## Hf4S5 [Pmn2_1]
r2SCAN+rVV10 results
density: 8.79 g/cm³
energy above competing phases: 27 meV/atom
cohesive energy: 6.42 eV/atom
states at Fermi level: 0.20 per eV per atom

## zinc-blende HgSe
r2SCAN+rVV10 results
density: 8.00 g/cm³
energy above competing phases: 24 meV/atom
cohesive energy: 1.95 eV/atom
states at Fermi level: 0.01 per eV per atom
expt.: density = 8.24 g/cm³ (zincblende), cohesive energy = 1.82 eV per atom (298 K)

## Y5N4 [P-1]
DFT-r2SCAN results
density: 5.55 g/cm³
energy above competing phases: 11 meV/atom
cohesive energy: 6.15 eV/atom
states at Fermi level: 0.18 per eV per atom

## BiPtTiO6 [C2]
r2SCAN+rVV10 results
density: 8.73 g/cm³
energy above competing phases: 75 meV/atom
cohesive energy: 5.13 eV/atom

## AlGaScFeN4 [P-3m1]
DFT-r2SCAN results
density: 4.74 g/cm³
energy above competing phases: 114 meV/atom
cohesive energy: 5.32 eV/atom
states at Fermi level: 0.20 per eV per atom

## Ta2Mg2O5 [P-1]
DFT-r2SCAN results
density: 8.05 g/cm³
energy above competing phases: 109 meV/atom
cohesive energy: 6.45 eV/atom

## VAlFe2O6 [P1]
r2SCAN+U results
density: 4.82 g/cm³
energy above competing phases: 44 meV/atom

## SiSe3 [P-1]
r2SCAN+rVV10 results
density: 3.97 g/cm³
energy above competing phases: 18 meV/atom
cohesive energy: 3.59 eV/atom

## TiCa3O5 [C2/m]
DFT-r2SCAN results
density: 3.24 g/cm³
energy above competing phases: 47 meV/atom
cohesive energy: 6.10 eV/atom

## ZnGeSiO5 [P2_1]
DFT-r2SCAN results
density: 3.73 g/cm³
energy above competing phases: 43 meV/atom
cohesive energy: 5.23 eV/atom

## CuNi5Fe2 [P4/mmm]
DFT-r2SCAN results
density: 8.86 g/cm³
energy above competing phases: 39 meV/atom
cohesive energy: 4.63 eV/atom
states at Fermi level: 0.54 per eV per atom

## Sn3Hf [Cmmm]
DFT-r2SCAN results
density: 8.60 g/cm³
energy above competing phases: 44 meV/atom
cohesive energy: 4.19 eV/atom
states at Fermi level: 0.33 per eV per atom

## Th2IrH3O2 [I4mm]
r2SCAN+rVV10 results
density: 11.63 g/cm³
energy above competing phases: 81 meV/atom
cohesive energy: 6.02 eV/atom
states at Fermi level: 0.10 per eV per atom

## Sc2ZnGeO6 [P-1]
r2SCAN+U results
density: 4.84 g/cm³

## Ge2N [Cc]
DFT-r2SCAN results
density: 5.02 g/cm³
energy above competing phases: 83 meV/atom
cohesive energy: 4.19 eV/atom

## Tc2MoZn2N6 [P1]
DFT-r2SCAN results
density: 7.46 g/cm³
energy above competing phases: 45 meV/atom
cohesive energy: 4.76 eV/atom